Calculated properties

[r2SCAN] Zr3TaN2 (space group Cmcm): imaginary dielectric function ε2 (interband only) at 3 eV = 14, imaginary dielectric function ε2 (interband only) at 5 eV = 7.2
[r2SCAN] Zr-Ta-Mn compound Zr2TaMn (space group P4mm, #99): imaginary dielectric function ε2 (interband only) at 0.5 eV = 87, imaginary dielectric function ε2 (interband only) at 0.75 eV = 54, imaginary dielectric function ε2 (interband only) at 1 eV = 40, imaginary dielectric function ε2 (interband only) at 1.25 eV = 36, imaginary dielectric function ε2 (interband only) at 1.5 eV = 34, imaginary dielectric function ε2 (interband only) at 2 eV = 27